Computed values

Q: What does transition-state theory on rev-vdW-DF2//r2SCAN+rVV10 give for the reaction HfCp(NMe2)3 → Hf(C5H5)(NMe2)2* + NMe2* (HfCp(NMe2)3 = (cyclopentadienyl)tris(dimethylamido)hafnium) at a full inhibitor layer of 1,3-dimethylimidazol-2-ylidene (bound by IMe → C5H7N2* + ½ H2; 3.4 per nm²), less one molecule per cell, on bare Cu(111) (1.48 nm² cell, gas at 10 Pa) (remark: not checked against measurements; the inhibitors move aside, over an unknown barrier; with estimated vibrations)?
A: The log10 of the rate constant from the adsorbed state in s⁻¹ at 250 °C is -18.2.

Q: What does r2SCAN-D4/SMD//B3LYP-D4 give for the aqueous-phase reaction of HF, aided by H₃O⁺, with the silicon nitride model compound Si(NHSiH₃)₂F-NHSiH₃ to break the Si–N bond (3 extra explicit H2O, [preassociated etchant] = 1 M, associative alternative to the lowest-energy path found) (remark: this method missed its lab check; ωB97M-V's Si-N barriers are far below those from measured etch rates)?
A: The activation free energy at 25 °C (largest rise from the reactants or any earlier minimum) is 40.0 kJ mol⁻¹.

Q: What does RPBE on rescaled r2SCAN geometries give for a free-standing [111] nanowire (d = 0.96 nm) of cubic RhAl (rhodium aluminide) [Pm3̄m, No. 221] (28 atoms per unit cell, composition Al₁₄Rh₁₄)?
A: The Fermi-level DOS per atom is 0.812 states/(eV atom).

Q: What does harmonic transition-state theory on rev-vdW-DF2 give for the reaction Mo(EtCp)* + O* → Mo(cyclo[C(CHCH3)CHCHCHCH])* + OH* on Mo(110) (remark: this method missed its lab check on barriers; the barrier may be too low, as DFT didn't follow the whole path)?
A: The log10(kf/s⁻¹) at 200 °C, per site at unit coverages is -3.4, the log10(kf/s⁻¹) at 300 °C, per site at unit coverages is -0.6, the log10(kf/s⁻¹) at 400 °C, per site at unit coverages is 1.3 and the log10(k_rev/s⁻¹) at 300 °C, per site at unit coverages is 3.8.

Task: estimate the B3LYP-D4/C-PCM with no outer waters result for aqueous CH3N4⁺ (singlet, protonated at ring N ×2; ligand, in any protonation state: tetrazolate).
Answer: nitrogen–hydrogen bond length for the most positive hydrogen 1.027 Å and ZPE 158.2 kJ mol⁻¹

Task: estimate the r2SCAN+rVV10 result for a top Zr atom (originally bonded to 6 O) carrying 3 tfac (the surface has 3 H on its O atoms; tfac = trifluoroacetylacetonate) on pristine monoclinic ZrO₂(1̄11) (surface unit cell of 1.33 nm²) (remark: a state may be metastable; crowded by its periodic images).
Answer: QTAIM charge of the Zr atom 2.74 e, overall QTAIM (Bader) charge of the ligands -2.34 e, displacement of the Zr atom away from the surface 0.51 Å, shortest Zr-surface bond distance, d_min 2.07 Å and remaining back-bond count of the Zr atom to the surface 6

Task: estimate the B2GP-PLYP-D3(BJ)//ωB97X-D3(BJ) result for the gas-phase dissociation tBuSH → CH3C(CH2)(CH3)SH + H (parent molecule: tert-butanethiol) (remark: not checked against measurements).
Answer: 0 K bond dissociation energy 4.18 eV

Task: estimate the DFT (r2SCAN) result for an O atom (bonded to 2 In and 1 Ga; 1.66 Å from the defect) at interstitial H (charge -1; as a hydroxyl; nearest metals Ga at 2.4 Å, In at 2.6 Å, In at 2.6 Å, In at 2.6 Å and In at 2.9 Å) in amorphous In-Ga-Zn oxide (In:Ga:Zn = 2:2:1) (remark: not checked against measurements; a learned potential made the glass; it may ionize in a larger cell; metals trap two of the electrons, and in HSE06 such forms are almost never as stable as charge +1; without the cell's charged background, about 0.2 eV higher per unit of positive charge; with the core hole its sign may differ).
Answer: initial-state contribution to the O 1s binding energy shift from the average over O atoms in the defect-free film -0.33 eV and initial-state O 1s core-level shift (CLS) from the same atom's binding energy in the pristine structure 0.08 eV

Q: What does DFT (r2SCAN) give for Zr substituting for Al at the I1 intrinsic stacking fault on (0001) in hexagonal AlN (aluminium nitride) [P6₃mc, No. 186] (charge state +1)?
A: The Bader charge of Zr at the site nearest the fault plane is 2.30 e, the d_min(Zr–X) at the site nearest the fault plane, X = any neighboring atom is 2.037 Å, the Q_Bader(Zr), far from the fault is 2.31 e and the shortest bond length of Zr in the bulk-like region away from the fault is 2.038 Å.

Q: What does HISS give for Pd_Hf in monoclinic hafnium(IV) oxide [P2₁/c, No. 14] (total magnetic moment 2 μB for q = +2 and 1 μB for q = +1) (remark: the host also self-traps holes; such values missed their lab check)?
A: The vertical photoionization energy for hole emission from charge state +2 is 1.85 eV.

Q: What does B2GP-PLYP-D3(BJ)//ωB97X-D3(BJ) give for the gas-phase dissociative ionization e⁻ + Mo(NtBu)2Cl2 → Mo(NtBu)2Cl + Cl⁺ + 2 e⁻ (remark: not checked against measurements; spin-contaminated)?
A: The reaction threshold energy from thermochemistry at 0 K is 17.46 eV.

Q: What does rev-vdW-DF2 give for SiHI₂_ad on the Si-terminated (112) facet of tetragonal MoSi₂ in the presence of 16.9 preadsorbed silicon atoms per nm² (1.24 nm² surface supercell) (remark: the surface itself rearranges; the layer rearranges into a lower form than its reference; the layer has a lower arrangement that the search missed)?
A: The shortest silicon-silicon bond from adsorbate to surface is 2.36 Å, the maximum I-Si bond length within the adsorbate is 2.50 Å and the Si-H bond length of the adsorbed species is 1.50 Å.

Q: What does harmonic transition-state theory on optB88-vdW//rev-vdW-DF2 give for the reaction BF* → B* + F* on Rh(211) (remark: the same calculation in rev-vdW-DF2 missed its lab check on barriers)?
A: The log10(k1/s⁻¹), forward step, T = 200 °C is -4.4, the log10(k1/s⁻¹), forward step, T = 300 °C is -1.4, the log10(k1/s⁻¹), forward step, T = 400 °C is 0.7 and the log10(k_rev/s⁻¹) at 300 °C, per site at unit coverages is 6.0.

Task: estimate the DD-r2SCAN result for Pt on Ga's site in zinc-blende GaAs [F-43m] (net spin 2 μB at charge +1 and 3 μB at charge 0) (remark: the spin is unsure; such values missed their lab check).
Answer: vertical transition energy for radiative electron capture, initial charge state +1 1.02 eV, vertical photoionisation energy for electron release from charge state 0 1.19 eV, vertical emission energy for radiative hole capture at charge state 0 0.15 eV and vertical photoionization energy for hole emission from charge state +1 0.32 eV

Task: estimate the r2SCAN+rVV10 result for a surface Si atom (bonded to 3 Si, and to Si of the adsorbate; 0.3 Å below the adsorbate-free surface's top heavy atom) beside reacted SiH(NMe2)3 (split into C4H13N2Si (on Si) and C2H6N (on Si)) on pristine p(2×2)-reconstructed Si(100) with buckled dimers (coverage 0.85 × 10¹⁴ cm⁻²) (remark: other products may be lower).
Answer: Si-Si bond length (min) 2.34 Å, maximum bond distance r_max(Si–Si) 2.41 Å and Si–Si bond distance to the adsorbed species 2.36 Å

Q: What does hybrid DFT (HSE06) give for B on Ga's site next to a vacancy of Ga in wurtzite GaN [P63mc] (charge -2, spin 1/2, about C1 symmetry, nucleus: Ga with 4 N at 1.93 to 2.00 Å, 2.0 Å from the atom with the most spin)?
A: The Voronoi atomic spin population ρ is -0.005 electrons, the PAW-sphere s spin population of the atom is -0.005 electrons, the p contribution to the site's PAW-sphere spin magnetisation is -0.011 electrons and the d contribution to the site's PAW-sphere spin magnetisation is 0.008 electrons.

Task: estimate the transition-state theory on optB88-vdW//r2SCAN+rVV10 result for tricarbonyl(trimethylenemethane)ruthenium adsorbed on a full inhibitor layer of butanal (bound by butanal → C4H7O* + ½ H2; 5.6 per nm²) on clean TiN(100) surface (1.78 nm² supercell, gas pressure 10 Pa) (remark: not checked against measurements; its electronic state is in doubt; with estimated vibrations).
Answer: lg θeq for molecular adsorption at 250 °C, with no reactions considered -8.2

Q: What does r2SCAN with semicore states give for an In atom (bonded to 6 O at 2.11 to 2.25 Å) in reduced-density amorphous InGaZnO₄ (ρ = 5.53 g cm⁻³) (quenched structure 7, no defects) (remark: such values missed their lab check, which had only other elements; a learned potential made the glass)?
A: The indium-115 quadrupolar coupling C_Q is -120 MHz.

Task: estimate the DFT (PBEsol) result for Sn_3/ML-MoS₂ (ML = monolayer) (most stable structure located, not reacted with the substrate) (remark: the same calculation in r2SCAN+rVV10 missed its lab check).
Answer: binding energy per atom relative to isolated adatoms (positive = bound) 1.27 eV and single-atom removal energy, referenced to an isolated adatom on the surface 1.97 eV

Task: estimate the DFT (r2SCAN) result for V_Zn in zincite (zinc monoxide) (charge state -2) (remark: such values missed their lab check).
Answer: initial-state O 1s core-level binding-energy shift relative to the perfect crystal, averaged over 3 atoms 2.2 Å from the defect center -1.90 eV and initial-state shift in O 1s core-electron binding energy (ΔCEBE) from its perfect-crystal value, for a single atom 2.3 Å from the defect center -1.84 eV

Task: estimate the unimolecular rate theory on CCSD(T)//PBE0-D3(BJ) result for gaseous CH3CH(CH3)CH3 (10 Pa in N₂ diluent (100 Pa)) (remark: the same calculation in ωB97M-V missed its lab check on main-group rates; faster routes may be missing).
Answer: log10 of an upper bound on the total one-step unimolecular decomposition rate in s⁻¹ at 100 °C -31.4, log10 of an upper bound on the total one-step unimolecular decomposition rate in s⁻¹ at 200 °C -20.6, log10 of an upper bound on the total one-step unimolecular decomposition rate in s⁻¹ at 300 °C -13.5, log10 of an upper bound on the total one-step unimolecular decomposition rate in s⁻¹ at 400 °C -8.6 and lower bound on the temperature at which the total one-step unimolecular decomposition rate reaches 0.01 s⁻¹ 605 °C

Task: estimate the RPBE on rescaled r2SCAN geometries result for F trapped at a vacancy of Ta in TaN [P-62m] (the lowest of the inequivalent Ta sites, F next to 3 Ta and 6 N, including the vacancy's formation, F taken from HF with release of H2, removed Ta referred to the pure element) (remark: not checked against measurements).
Answer: solution energy without ZPE correction 2.95 eV and dissolution energy with r2SCAN zero-point correction 2.93 eV

Task: estimate the optB88-vdW on rev-vdW-DF2 geometries result for an ordered monolayer of the phosphonic acid C12H27O3P (R-PO(OH)2 → RPO3H* + ½ H2, R = dodecyl) on bare Ir(111) (4.49 molecules per nm², 2 per cell) (remark: this kind of calculation missed its lab check; such changes were mostly too negative; noisy by about 0.05 eV).
Answer: overlayer-induced change in work function ΔW -2.61 eV

Task: estimate the ωB97X-D3(BJ) result for the gas-phase ligand exchange SiH3N(CH3)2 + SiCl4 → SiH2ClN(CH3)2 + SiHCl3.
Answer: Si-Cl bond length in the first product (bond formed by the reaction) 2.07 Å, BO_Mayer(Si–Cl) of the new bond in product 1 1.11, Si Hirshfeld charge (first product) 0.36 e, Si–H internuclear separation for the new bond in the second-listed product 1.47 Å, Mayer bond index for the Si-H bond formed in the second product 0.94 and net charge on Si in the second product from Hirshfeld population analysis 0.35 e

Task: estimate the DFT (PBEsol) result for rutile TiO2 with 1 Nd for Ti and 1 interstitial H in 8 formula units (lowest arrangement found, stress-free, space group P1, the ideal rutile cell's axes a ≤ b) (remark: the same calculation in PBEsol on the r2SCAN+rVV10 structure missed its lab check; the rutile cell is partly reconstructed).
Answer: electronic dielectric constant along a 5.74, high-frequency dielectric constant along b 5.70 and ε∞ (E ∥ c) 6.55

Q: What does RPBE//rev-vdW-DF2 give for the reaction CNH2* → CNH* + H* on Ru/Si-terminated CsCl-type RuSi(110)?
A: The intrinsic activation energy of the surface step, from the adsorbed reactant is 1.30 eV.

Q: What does HSE06 ΔSCF on r2SCAN geometries give for Bi_Ge in diamond-cubic germanium (at the measured lattice, charge +1, atom: Ge with 3 Ge at 2.44 Å and 1 Bi at 2.68 Å, 2.7 Å from the defect) (remark: such values missed their lab check; one k-point can split like atoms by about 0.3 eV)?
A: The Ge 2p core-level binding energy shift from the defect-free crystal is 0.37 eV.

Task: estimate the r2SCAN+rVV10 on rev-vdW-DF2 geometries result for an ordered monolayer of the phosphonic acid C18H39O3P (R-PO(OH)2 → RPO3H* + ½ H2, R = octadecyl) on (111) face of bare silver (coverage 3.97 molecules nm⁻², 2 per surface cell) (remark: this kind of calculation missed its lab check; such changes were mostly too negative).
Answer: overlayer-induced change in work function ΔW -0.56 eV

Task: estimate the transition-state theory on rev-vdW-DF2//r2SCAN+rVV10 (no better than guessing on published processes) result for the initial uptake of HfCl4 after the inhibitor 1,2,4-triazole (100 Pa; a full layer wherever it stays) on clean (111) surface of copper in comparison with amorphous SiO₂ bearing 4.1 OH per square nanometer (under 10 Pa of precursor) (remark: this method missed its lab check on sticking probabilities; first steps on ideal surfaces, not a film's selectivity; one patch of a glass that a learned potential made; the limits are for a further step that takes 1 s or no time; the slab has a lower form; this approach missed its lab check on selectivity; uptake on Cu(111) is rough).
Answer: lower bound on the orders of magnitude by which uptake is faster on Cu(111) than on SiO₂ at 250 °C -0.7, lower bound on the orders of magnitude by which uptake is faster on Cu(111) than on SiO₂ at 350 °C -2.5, upper limit of the common logarithm of the uptake rate on Cu(111) divided by that on SiO₂, 250 °C 0.4 and upper limit of the common logarithm of the uptake rate on Cu(111) divided by that on SiO₂, 350 °C 1.0

Q: What does ωB97M-V without VV10//ωB97X-D3(BJ) give for gaseous SI (name: sulfur monoiodide)?
A: The dipole moment μ is 0.99 D.

Q: What does DFT (r2SCAN) give for Ca and Zr co-doped wurtzite AlN (12.5% and 12.5% of cation sites, respectively) (cell and ions relaxed to zero stress, single Al₃₆Ca₆Zr₆N₄₈ SQS cell) (remark: the same calculation in r2SCAN+rVV10 missed its lab check)?
A: The electromechanical coupling factor kt² is 12.3 %.

Task: estimate the DFT (r2SCAN) result for an O vacancy with added N near the interface of amorphous HfO2 on amorphous InGa3Zn2O8 (0.7 Å into the amorphous InGa3Zn2O8 from interface 1) (remark: one site in one model; a nearby site is lower; a lower state of another sort isn't counted; a lower structure may be missing; includes a wider rearrangement of the stack; not checked against measurements).
Answer: ΔE of the passivation reaction with N₂ molecules as reference, EF = midgap of a-InGa₃Zn₂O₈ (ΔE < 0 exothermic) 0.81 eV and passivation reaction energy with NH₃ as source and 3/2 H₂ as by-product, EF at mid-gap of amorphous InGa₃Zn₂O₈ (negative if exothermic) 1.80 eV